| formula | system | theory | remark | one third of the trace of the static dielectric tensor at fixed strain | smallest principal component of the clamped static dielectric tensor | middle eigenvalue of the static dielectric tensor at fixed strain | highest principal component of the static clamped-strain permittivity |
|---|---|---|---|---|---|---|---|
| tetragonal Hf0.5Zr0.5O2:Si (P42/nmc, Si at 12.5% of cations) | stress-free, one quasi-random Hf14Zr14Si4O64 cell | hybrid DFT (HSE06) | the same calculation in r2SCAN+rVV10 missed its lab check; the tetragonal cell is distorted, and is tetragonal only on average; the cell is held, and may deform if free | 28.7 | 18.9 | 32.6 | 34.5 |